DFT results

According to r²SCAN molecular dynamics, one impact of a neutral 50 eV Ar atom on Mo(110) without adsorbates (normal incidence, impact parameter 0.87 Å to a topmost Mo and 0.84 Å to a second Mo 2.1 Å below the top, T = 0 K) (remark: not checked against measurements; one trajectory, not a mean) has a post-relaxation number of broken bonds between the remaining slab atoms of 12 and a number of bonds created between the surviving slab atoms after relaxation of 6.

At the r²SCAN molecular dynamics level, one impact of a neutral 25 eV Xe atom on rearranged form of amorphous SiO2 with F (incident along the normal, aimed at a point 0.1 Å from the highest Si atom, on a line that passes 0.89 Å from F 0.8 Å above the top and 0.10 Å from Si 0.4 Å below the top, slab at 0 K) (remark: not checked against measurements; one trajectory, not a mean; a learned potential made the glass) shows a post-relaxation number of broken bonds between the remaining slab atoms of 1 and a number of bonds created between the surviving slab atoms after relaxation of 2.